DFT results

A hydroxyl's H at interstitial H (charge -1; with two electrons trapped on metals) in amorphous InGaZnO₄ quenched at 3 K/ps was studied in LAK on r2SCAN geometries (remark: such values missed their lab check, which had only other elements; a learned potential made the glass; some sites may ionize in a larger cell; some sites aren't minima in HSE06; most sites include a lasting rearrangement of the glass; most sites are probably less stable than at charge +1), where its site-averaged ²H NMR quadrupolar coupling magnitude C_Q (28 sites) equals 0.235 MHz, its minimum magnitude of the ²H quadrupolar coupling constant C_Q over 28 sites equals 0.130 MHz, its magnitude of the ²H NQCC C_Q, highest of 28 sites equals 0.312 MHz, its ²H NQCC (C_Q) magnitude scatter (1σ, N = 28 sites) equals 0.049 MHz, its average absolute value of C_Q(²H) across the 3 O–H sites whose O has 1 Ga and 1 Zn bonded neighbors equals 0.226 MHz and its average absolute value of C_Q(²H) across the 3 O–H sites whose O has 2 In and 1 Zn bonded neighbors equals 0.222 MHz.